Simulation summary

1. HgTcF6 (space group C2/m), +3.38% shear strain between [001] and [010]: DFT-LDA (remark: doubtful: the average over energy may be far from the value at the Fermi level itself, and can even change the other way) density of states within about 0.2 eV of the Fermi level 1.496 states/eV per atom
2. Sc6MgZnN2 (space group R32): r²SCAN (remark: doubtful: the average over energy may be far from the value at the Fermi level itself, and can even change the other way) density of states within about 0.2 eV of the Fermi level 0.629 states/eV per atom
3. Hf2FeN (space group P63/mmc): TM density of states within about 0.2 eV of the Fermi level 0.367 states/eV per atom, spin polarisation near the Fermi level -0.82 %, largest spin moment on one atom 1.361 μB
4. YNiCuZn (space group R3m), -2% [11-20] uniaxial strain: SOGGA11 density of states within about 0.2 eV of the Fermi level 0.612 states/eV per atom, mean Fermi velocity 4.965 10⁵ m/s, energy relative to the unstrained cell 2.406 meV/atom, uniaxial stress, positive in tension -1.929 GPa